First-principles data

We ran r²SCAN on Sc₅Al (P4/mmm) and found that its width of hyperbolic range is 0.00 eV and its mean interband ε2 from 800 to 2500 nm is 35.
When Au₂Se (Pn-3m) is calculated with r²SCAN+rVV10 shifted to the HSE06 gap, the refractive index at long wavelengths is 2.55, the electronic permittivity is 6.49, the refractive index at 589 nm is 2.72, the Abbe number is 12, the onset of direct absorption at 1 per μm is 3.50 eV and the calculated onset above band gap is 0.60 eV.
When YZrSi₂ (Pmc2₁) is calculated with r²SCAN, the resistivity times mean free path along worst axis is 42.1 ×10⁻¹⁶ Ω m².
When AuNb(PO₄)₂ (C2/m) is calculated with r²SCAN with spin–orbit coupling, the valence spin splitting is 0.00 meV, the valence spin splitting coefficient α is 0.00 eV Å, the conduction spin splitting is 0.00 meV and the conduction spin splitting coefficient α is 0.00 eV Å.
When ScRhPdZn (F-43m) is calculated with r²SCAN, the mean Bader basin volume (Sc) is 9.6 Å³, the mean Bader basin volume (Rh) is 19.6 Å³, the mean Bader basin volume (Pd) is 18.8 Å³ and the mean Bader basin volume (Zn) is 12.6 Å³.
We ran r²SCAN on Y₄NiRh₃ (Pmmm) and found that its field gradient Vzz (Ni) is 0.35 ×10²¹ V/m², its field gradient's asymmetry (Ni) is 0.21, its quadrupole coupling size (Ni) is 1.39 MHz and its highest NQR line (Ni) is 0.699 MHz.
We ran r²SCAN on Mg₃Pd₂Sn₂ (C2/m) and found that its colour CIELAB (L*) is 81, its colour CIELAB (a*) is 1, its colour CIELAB (b*) is -1 and its colour CIELAB (C*) is 1.
We ran r²SCAN+U on Np2O2Cl4F (C2/m) and found that its electrons per atom (filled shells, Cl 3p) is 5.3, its band centre from the valence band top (filled shells, Cl 3p) is -1.54 eV, its electrons per atom (filled shells, F 2p) is 5.4 and its band centre from the valence band top (filled shells, F 2p) is -4.14 eV.
When NiMnSc₂O₆ (P2₁/c) is calculated with r²SCAN+U, the mean spins with what they induce (Ni) is 2 μB and the mean spins with what they induce (Mn) is 3 μB.
When Y₂GeSe (I4₁/amd) is calculated with r²SCAN+rVV10, the unscreened plasma energy of free electrons is 1.84 eV, the lowest plasmon is 15.90 eV, the sunlight absorbed by an opaque piece is 60 %, the daylight through a 10 nm film is 42 %, the width of hyperbolic range is 0.00 eV and the mean interband ε2 from 800 to 2500 nm is 15.
When AgCuSc₂O₄ (P-6m2) is calculated with r²SCAN, the nearest neighbours (Cu–O) is 1.82 Å, the nearest neighbours (Ag–O) is 2.08 Å and the nearest neighbours (Sc–O) is 2.11 Å.
When ordered Rb₀.₅Li₀.₅MnI₄ (P-3) is calculated with r²SCAN+U+rVV10, the calculated band gap with spin-orbit coupling is 0.00 eV.
We ran r²SCAN on Sc₈RhSn₂ (Immm) and found that its mean Bader charge (Sc) is 1.12 e, its mean Bader charge (Rh) is -3.64 e and its mean Bader charge (Sn) is -2.66 e.
When Ca₈Bi₅Sb (I-4) is calculated with r²SCAN+rVV10, the states at the Fermi level per eV per atom of its element (Ca 3d) is 0.31, the states at the Fermi level per eV per atom of its element (Bi 6s) is 0.005, the states at the Fermi level per eV per atom of its element (Bi 6p) is 1.21, the states at the Fermi level per eV per atom of its element (Sb 5s) is 0.006 and the states at the Fermi level per eV per atom of its element (Sb 5p) is 0.73.
We ran r²SCAN on ordered YNiGe₀.₅Si₀.₅ (P-6m2) (remark: metallic, and in good metals electrons carry most of the heat) and found that its bulk over shear modulus is 2.62, its longitudinal sound speed is 5.17 km/s, its transverse sound speed is 2.60 km/s, its mean sound speed is 2.92 km/s, its Debye temperature is 329 K and its minimum lattice thermal conductivity is 0.83 W/(m K).
When Ba₃AlGe₃ (Imm2) is calculated with r²SCAN, the mean interband ε2 from 800 to 2500 nm is 13.